Calculated properties

Ba2Bi (space group I4/mmm) was studied in r2SCAN+rVV10, where its Im ε_inter at ħω = 0.5 eV equals 2.7, its Im ε_inter at ħω = 0.75 eV equals 5.2, its Im ε_inter at ħω = 1 eV equals 4.5, its Im ε_inter at ħω = 1.25 eV equals 4.6, its Im ε_inter at ħω = 1.5 eV equals 5.0 and its Im ε_inter at ħω = 2 eV equals 9.5. Within r2SCAN, U2Co2Al (space group P4/mbm) is found to have an unsigned on-site spin magnetic moment (U, w/ SOC) of 1.33 Bohr magnetons, an unsigned on-site spin magnetic moment (Co, w/ SOC) of 0.54 Bohr magnetons and a net μ_spin (SOC) of 2.60 μB per formula unit. Within r2SCAN, PtAuGa2 (space group C2/m) is found to have a calculated band-gap energy of 0.00 eV. Rb3Pu(PO4)2 (space group C2/m) was studied in r2SCAN, where its splitting between the top valence band and the next same-spin band equals 0.15 eV and its magnitude of the VBM offset between spin channels equals 2.73 eV. Within r2SCAN, Ba2MgZn4Ga3 (space group P-4m2) is found to have a saturation magnetization of 0.024 T and a P(EF) of 0.0 %. YScS3 (space group Pnma) was studied in r2SCAN, where its me* (DOS) equals 0.47 m_e, its 300 K effective density of conduction-band states NC equals 8.1e+18 per cm³, its energy of the next conduction band above the lowest one equals 0.55 eV, its hole effective mass equals 0.61 m_e, its mh* (DOS) equals 0.60 m_e and its effective density of states in the valence band at 300 K equals 1.2e+19 per cm³. Within r2SCAN, Li7US6 (space group R3) is found to have a formation energy from the elements of -1.54 eV/atom. MgPd14Ga (space group P4/mmm) was studied in r2SCAN, where its formation energy from the elements equals -0.25 eV/atom.